First-principles data

γ-LiV$_{2}$O$_{5}$ by r2SCAN+U → ρ$_{calc}$ 3.39 g/cm³, energy above the lowest-energy combination of other phases 20 meV atom⁻¹
Ni$_{3}$PtZn$_{4}$ in P4/mmm, No. 123 by r2SCAN → ρ$_{calc}$ 10.73 g/cm³, energy above the lowest-energy combination of other phases 20 meV atom⁻¹, cohesion energy 3.52 eV/atom, DOS at the Fermi level 0.29 per eV per atom
Mg$_{6}$AuAl$_{3}$ in P6$_{3}$mc, No. 186 by PBEsol → ρ$_{calc}$ 3.45 g/cm³, energy above the lowest-energy combination of other phases 79 meV atom⁻¹, DOS at the Fermi level 0.36 per eV per atom
Be2GeO4 in P21/c by r2SCAN → ρ$_{calc}$ 3.89 g/cm³, energy above the lowest-energy combination of other phases 55 meV atom⁻¹, cohesion energy 5.70 eV/atom; vs measured: Be2GeO4 (R-3): density 3.868 g/cm³